Calculations on Na3TlO2 in Pnma with r2SCAN meta-GGA yield a percent change of axes for 1 percent of volume (a) of 0.30, a percent change of axes for 1 percent of volume (b) of 0.32 and a percent change of axes for 1 percent of volume (c) of 0.39.
With r2SCAN+U, we obtain for K2Zn4Mn2Si4O15 in Imm2 a rms displacement at 298 K (O, a) of 0.115 Å, a rms displacement at 298 K (O, b) of 0.119 Å and a rms displacement at 298 K (O, c) of 0.104 Å.
With HSE06 with spin–orbit coupling, we obtain for hole-type charge carriers in rubidium hexachlorostannate(IV) (Rb2SnCl6) in Fm-3m a Seebeck coefficient at 600 K (doping 1e+18 per cm³) of 787 μV/K, a Seebeck coefficient at 600 K (doping 1e+19 per cm³) of 588 μV/K, a Seebeck coefficient at 600 K (doping 1e+20 per cm³) of 390 μV/K and a Seebeck coefficient at 600 K (doping 1e+21 per cm³) of 194 μV/K.
With r2SCAN+rVV10, we obtain for BaSrMgAsP in Cmc21 a nearest neighbours (Mg–P) of 2.60 Å, a nearest neighbours (Mg–As) of 2.80 Å, a nearest neighbours (Sr–P) of 2.99 Å and a nearest neighbours (Ba–P) of 3.17 Å.
With r2SCAN meta-GGA, we obtain for Sc3As2S in Immm a resistivity rise at 300 K of 0.39 % per K, a resistivity at 77 K of 1.6 μΩ cm, a resistivity of 8nm wire along best of three axes at 300 K of 30 μΩ cm, a current weighted mean free path at 300 K of 12 nm, a Drude lifetime at 300 K of 16 fs and an electronic thermal conductivity by Wiedemann Franz at 300 K of 44 W/(m K).
With r2SCAN and r2SCAN+rVV10, we obtain for tetraindium triselenide (In4Se3) in Pnnm a static dielectric constant of 27.
Calculations on Sr2(CN2)Cl2 in C2/m with r2SCAN meta-GGA yield a static dielectric constant of 7.
With r2SCAN meta-GGA, we obtain for MgGaF5 in C2221 (at 300 K) a frequency below which heat is carried (50%) of 63 cm-1 and a frequency below which heat is carried (90%) of 198 cm-1.
With r2SCAN meta-GGA, we obtain for RbAsO2 in Pbcm an electron Frohlich coupling of 6.78, a hole Frohlich coupling of 7.29 and a mean longitudinal polar phonon of 43 meV.
Calculations on MgHgSe2 in Cm with HSE06 hybrid DFT yield an electronic permittivity of 6.22, a refractive index of 2.49, a birefringence of 0.076, a reflectance below the gap of 0.183 and an electronic polarisability of 16.6 Å³ per formula unit.
Calculations on electrons in AgCdInS3 in Cm with r2SCAN with spin–orbit coupling (remark: The undoped crystal's own electrons and holes change the coefficient by 10 μV/K or more up to 10¹⁸ per cm³ at 900 K, and the second set's often at heavier doping and lower temperature too. Those values hang on the gap, and on giving electrons and holes the same relaxation time. r2SCAN usually makes a gap too narrow. HSE06 gives these bands a gap of 1.25 eV) yield a highest power factor over relaxation time (300 K) of 1.4 ×10¹⁰ W/(m K² s), a highest power factor over relaxation time (600 K) of 3.9 ×10¹⁰ W/(m K² s) and a highest power factor over relaxation time (900 K) of 7.2 ×10¹⁰ W/(m K² s).
Calculations on CaTi4O9 in P4/n with r2SCAN meta-GGA yield a formation energy of -3.3 eV per atom.